Simulation summary

Calculations on a neutral S vacancy in NbS2 (P63/mmc) (24-atom cell, S-rich) with SevenNet-0 (machine-learned potential) (remark: doubtful: it includes the strain energy of another functional's geometry) yield a defect formation enthalpy ΔHf of 2.2 eV.
Calculations on a neutral N vacancy in Zr2TaC2N (I4/mmm) (30-atom cell, from the pure elements) with r2SCAN yield a defect formation enthalpy ΔHf of 2.4 eV.
With revTPSS, we obtain for a neutral H interstitial in YAl3O6 (R3) (40-atom cell, from the pure elements) (remark: doubtful: it includes the strain energy of another functional's geometry) a defect formation enthalpy ΔHf of 3.7 eV.
With PBE, we obtain for a neutral Mn antisite on the Sb site (site 1 of 2) in Ta3Mn3Sb2 (Pmm2) (pure-element reservoirs, 32-atom supercell) a defect formation enthalpy ΔHf of 0.1 eV.